trigonal Fe<sub>2</sub>Si (No. 164), Ir replacing Fe (next to 2 Fe and 6 Si), 1 in 24 by PET-OMat-S (machine-learned potential) -> energy of substitution 0.04 eV
V-phase AlSc<sub>2</sub>Si<sub>2</sub>, Cd replacing Al, 1 in 6 by HSE06 -> energy of substitution 0.43 eV
hexagonal AlLaGe (No. 194), Zr replacing La (site 1 of 2), 1 in 12 by MACE-MPA-0 (machine-learned potential) -> energy of substitution 1.43 eV
tetragonal Ta<sub>2</sub>Sr<sub>3</sub>O<sub>7</sub> (No. 139), Bi replacing Ta, 1 in 4 by vdW-DF (remark: doubtful: it includes the strain energy of another functional's geometry) -> energy of substitution 4.56 eV
orthorhombic ordered K<sub>0.5</sub>Li<sub>0.5</sub>CuBr<sub>2</sub> (No. 23), Mg replacing Li, 1 in 4 by PBEsol -> energy of substitution 1.93 eV
monoclinic ordered GaP<sub>0.2</sub>As<sub>0.6</sub>Sb<sub>0.2</sub> (No. 8), Sn replacing Sb, 1 in 5 by HSE06 (remark: doubtful: it includes the strain energy of another functional's geometry) -> energy of substitution 1.19 eV
tetragonal GaAu<sub>2</sub>MgBa (No. 119), In replacing Au, 1 in 10 by PBEsol -> energy of substitution 0.67 eV
Ti5Si3 (P63/mcm), Bi substituting for Si, 1 in 18 by HSE06 -> energy of substitution 2.23 eV
CuGe3As4 (Pmn21), Sb substituting for As (site 1 of 3), 1 in 16 by r2SCAN -> energy of substitution 0.42 eV
A15 BiNb<sub>3</sub>, Ag replacing Bi, 1 in 8 by optPBE-vdW -> energy of substitution 1.28 eV
tetragonal Zn<sub>4</sub>FeSc<sub>5</sub> (No. 123), Al replacing Zn (next to 8 Sc and 6 Zn), 1 in 16 by HSE06 -> energy of substitution -0.25 eV
hcp Ag, substitutional Al atom, 1 in 36 by MACE-MPA-0 (machine-learned potential) -> energy of substitution -0.24 eV
RbZnInAs2 (C2/m), Cu substituting for Zn, 1 in 6 by MACE-MPA-0 (machine-learned potential) -> energy of substitution 0.56 eV
tetragonal InPd<sub>5</sub>Sb (No. 123), Zn replacing Pd (12-fold site), 1 in 20 by PBEsol -> energy of substitution 0.45 eV
monoclinic Zn<sub>2</sub>Ba<sub>2</sub>PAsO (No. 8), Cu replacing Zn (site 2 of 2), 1 in 8 by HSE06 (remark: doubtful: it includes the strain energy of another functional's geometry) -> energy of substitution 1.06 eV
tetragonal AlSr<sub>3</sub>O<sub>4</sub>F (No. 140), Ge replacing Al, 1 in 4 by r2SCAN (remark: doubtful: two programs disagree under PBEsol) -> energy of substitution 5.92 eV
orthorhombic ordered In<sub>0.375</sub>Ga<sub>0.25</sub>Al<sub>0.375</sub>As (No. 16), Sn replacing In (site 2 of 3), 1 in 6 by PBEsol -> energy of substitution 0.89 eV
HfZr3C2 (P-3m1), Si substituting for C (next to 6 Zr), 1 in 12 by SG4 (remark: doubtful: it includes the strain energy of another functional's geometry) -> energy of substitution 1.83 eV
monoclinic Al<sub>3</sub>B<sub>3</sub>P<sub>4</sub>As<sub>2</sub> (No. 8), In replacing B (next to 1 As and 3 P), 1 in 6 by HSE06 -> energy of substitution -0.51 eV
pyrochlore In<sub>2</sub>Ge<sub>2</sub>O<sub>7</sub>, Sr replacing In, 1 in 8 by r2SCAN+rVV10 -> energy of substitution -0.85 eV
tetragonal Al<sub>2</sub>Cu<sub>2</sub>NiPtTi<sub>2</sub> (No. 115), W replacing Ti, 1 in 8 by PET-OMat-S (machine-learned potential) -> energy of substitution 2.21 eV
tetragonal Sn<sub>2</sub>Pt<sub>9</sub>Sb (No. 123), Fe replacing Pt (site 2 of 4), 1 in 18 by PBEsol -> energy of substitution 0.69 eV
tetragonal Rh<sub>9</sub>WSc<sub>2</sub> (No. 123), Ta replacing Sc, 1 in 8 by r2SCAN -> energy of substitution -0.12 eV
monoclinic Al<sub>2</sub>Ga<sub>3</sub>N<sub>2</sub>As<sub>3</sub> (No. 8), Pb replacing Al (next to 2 N), 1 in 8 by PBEsol+D3(BJ) (remark: doubtful: it includes the strain energy of another functional's geometry) -> energy of substitution 2.00 eV
rhombohedral NbLiO<sub>2</sub> (No. 160), Ti replacing Nb, 1 in 13 by AM05 (remark: doubtful: it includes the strain energy of another functional's geometry) -> energy of substitution -0.63 eV
tetragonal Pd<sub>3</sub>MgCa<sub>2</sub>As<sub>4</sub> (No. 115), Pt replacing Pd (4-fold site), 1 in 12 by optB88-vdW (remark: doubtful: it includes the strain energy of another functional's geometry) -> energy of substitution 0.10 eV
trigonal CaSrGe (No. 157), Ba replacing Sr, 1 in 9 by r2SCAN+D3(BJ)-ATM -> energy of substitution 0.12 eV
alpha-InCuSe<sub>2</sub>, Bi replacing In, 1 in 8 by PET-MAD-S 1.6 (machine-learned potential) -> energy of substitution 1.64 eV
SnTe (Pnma), Ge substituting for Sn, 1 in 16 by PET-MAD-S 1.6 (machine-learned potential) (remark: doubtful: it includes the strain energy of another functional's geometry) -> energy of substitution 0.56 eV
V2CrS6 (P-1), Mo substituting for Cr, 1 in 4 by PET-OMat-S (machine-learned potential) (remark: doubtful: it includes the strain energy of another functional's geometry) -> energy of substitution -0.28 eV
RhIn2S4 (Imma), N substituting for S (next to 3 In and 1 Rh), 1 in 16 by PBEsol -> energy of substitution 1.74 eV
orthorhombic PbCsBr<sub>3</sub> (No. 63), Cl replacing Br (4-fold site), 1 in 18 by r2SCAN -> energy of substitution -0.27 eV